Simulation summary

first transition state in the aqueous oxidation of the Si-Sb bond of SiH2(OH)-SbH2 (a cluster model of antimony-doped silicon) by H2O2, 3 further explicit waters, etchant at 1 mol/L, multistep oxidation; at this point: Si-O forms and H transfer | ωB97M-V/SMD//B3LYP-D4 | Wiberg bond index of the Si–Sb bond to the leaving group 0.89 | IAO atomic charge at the Si centre 0.91 e | IAO atomic charge on the departing Sb atom 0.09 e | Wiberg index of the developing Si···O bond 0.32
first transition state in the aqueous cleavage of the Si-Sb bond of SiH2(OH)-SbH2 (a cluster model of antimony-doped silicon) by water, 3 further explicit waters, in pure water, direct path with no adduct; at this point: Si-O forms, Si-Sb breaks and H transfer | ωB97M-V/SMD//B3LYP-D4 | Wiberg bond index of the Si–Sb bond to the leaving group 0.29 | IAO atomic charge at the Si centre 1.27 e | IAO atomic charge on the departing Sb atom -0.49 e | Wiberg index of the developing Si···O bond 0.59
second transition state in the aqueous oxidation of the Si-Sb bond of SiH2(OH)-SbH2 (a cluster model of antimony-doped silicon) by peracetic acid, 3 further explicit waters, etchant at 1 mol/L, multistep oxidation; at this point: H transfer | ωB97M-V/SMD//B3LYP-D4 | Wiberg bond index of the Si–Sb bond to the leaving group 0.75 | IAO atomic charge at the Si centre 1.00 e | IAO atomic charge on the departing Sb atom 1.18 e
first intermediate in the aqueous cleavage of the Si-Sb bond of SiH2(OH)-SbH2 (a cluster model of antimony-doped silicon) by HF, 3 further explicit waters, etchant at 1 mol/L, associative path; at this point: adduct | ωB97M-V/SMD//B3LYP-D4 | Wiberg bond index of the Si–Sb bond to the leaving group 0.69 | IAO atomic charge at the Si centre 1.11 e | IAO atomic charge on the departing Sb atom -0.15 e | Wiberg bond index of the newly formed Si–F bond 0.41
third transition state in the aqueous oxidation of the Si-Sb bond of SiH2(OH)-SbH2 (a cluster model of antimony-doped silicon) by peracetic acid, 3 further explicit waters, etchant at 1 mol/L, multistep oxidation; at this point: Si-O forms and Si-Sb breaks | ωB97M-V/SMD//B3LYP-D4 | Wiberg bond index of the Si–Sb bond to the leaving group 0.53 | IAO atomic charge at the Si centre 1.07 e | IAO atomic charge on the departing Sb atom 1.03 e | Wiberg index of the developing Si···O bond 0.04